* palladium silver sulfide (Pd6Ag5S) (Immm, orthorhombic): r²SCAN Pd 4d orbital occupancy per atom 9.4, occupied Pd 4d band center relative to the Fermi level -2.45 eV, Ag 4d orbital occupancy per atom 9.9, occupied Ag 4d band center relative to the Fermi level -4.33 eV, S 3p orbital occupancy per atom 4.3, occupied S 3p band center relative to the Fermi level -5.92 eV
* strontium rhenium oxide (Sr3ReO6) (P2_1/c, monoclinic): r²SCAN Re 5d orbital occupancy per atom 4.0, occupied Re 5d band center relative to the Fermi level -6.28 eV, O 2p orbital occupancy per atom 5.1, occupied O 2p band center relative to the Fermi level -4.31 eV